Simulation summary

Li3NbS2Se2 (space group Cc), Cc order with 53% unlike pairs / HSE06 hybrid DFT (remark: doubtful: a label or description may not fit the structure that was computed) / theoretical energy gap: 3.42 eV
monoclinic Rh2Cu (space group No. 10) / DFT (PBEsol) / formation energy from the elements: 0.10 eV atom⁻¹
orthorhombic Rb2SnSb2 (space group No. 72) / r2SCAN meta-GGA / effective mass of electrons: 1.20 m₀
cubic Sc3GeN (space group No. 221), at 12 GPa / MS-B86bl / mean atomic volume: 15.4 Å³ per atom